Within LDA, an ultrathin sheet of GaTeCl [Pnnm] (number of layers: 2) is found to have an E$_{vac}$ − E$_{VBM}$ of 6.67 eV.